Computed values

Ba₂SrCa₇Zn₂ (#107), lattice fixed to that of Ba₂SrCa₇Mg₂
functional: r2SCAN
remark: without LO-TO splitting
maximum zone-center phonon frequency (no LO-TO splitting): 173 cm-1

YTlSSe (#187), uniaxially strained by -1.2% along [0001]
functional: r2SCAN
remark: without LO-TO splitting
maximum zone-center phonon frequency (no LO-TO splitting): 285 cm-1

Ti₂Pt₂NiCuAl₂ (#115), uniaxially strained by -2% along [001]
functional: r2SCAN
remark: without LO-TO splitting
maximum zone-center phonon frequency (no LO-TO splitting): 349 cm-1

orthorhombic CsPbBr₃ (#62), uniaxially strained by -0.8% along [010]
functional: r2SCAN
remark: without LO-TO splitting
maximum zone-center phonon frequency (no LO-TO splitting): 148 cm-1

ZnSiPSb (#9), -1.5% (001) biaxial strain
functional: PBEsol
remark: without LO-TO splitting
maximum zone-center phonon frequency (no LO-TO splitting): 465 cm-1

CdPbSeTe (P3m1), at 1.5 GPa
functional: PET-OMat-S+D3(BJ) (machine-learned potential)
remark: without LO-TO splitting
maximum zone-center phonon frequency (no LO-TO splitting): 170 cm-1

Zr₂TiCo₆Sn₃ (#71)
functional: PET-OMat-S (machine-learned potential)
remark: without LO-TO splitting
maximum zone-center phonon frequency (no LO-TO splitting): 228 cm-1

GaAlTe2 (Pnma)
functional: PBEsol
remark: without LO-TO splitting
maximum zone-center phonon frequency (no LO-TO splitting): 343 cm-1

Li₃NbO₄ (#121)
functional: GAM
remark: without LO-TO splitting
maximum zone-center phonon frequency (no LO-TO splitting): 779 cm-1

BaSnTeO₆ (#188)
functional: r2SCAN
remark: without LO-TO splitting
maximum zone-center phonon frequency (no LO-TO splitting): 691 cm-1

MoB₂ (#59)
functional: PET-OMAD-S (machine-learned potential)
remark: without LO-TO splitting
maximum zone-center phonon frequency (no LO-TO splitting): 763 cm-1

HgZn₃STe₃ (#156)
functional: Stillinger-Weber (force field)
remark: without LO-TO splitting
maximum zone-center phonon frequency (no LO-TO splitting): 398 cm-1